## InGaZnO<sub>4</sub> (space group P2/m), Ir-on-Ga substitution (Ir<sub>Ga</sub>), Ga and Zn ordered in rows, charge +3, spin 1/2, about Cs symmetry, nucleus: In with 6 O at 2.15 to 2.33 Å, 3.73 Å from the atom with the most spin
PBEsol on HSE06 geometries results
remark: the isotropic part lacks core polarization
isotropic ¹¹⁵In hyperfine coupling a: -9.53 MHz
axial ¹¹⁵In hyperfine coupling b (A∥ = a + 2b): -0.12 MHz

## clean (0001) surface of ruthenium, RuO4 adsorbed on a full inhibitor layer of ethanol (bound by EtOH → C2H5O* + ½ H2; 5.7 per nm²), less one molecule per cell,, 1.57 nm² of surface per supercell
r2SCAN+rVV10 results
remark: the adsorbed precursor is ionized, so this holds only at about one per cell
shortest distance from the molecule's Ru to an inhibitor's H: 2.81 Å
height of the precursor's Ru above the undisturbed layer's top heavy atom: 0.8 Å
net Bader charge of the adsorbed molecule: -0.68 e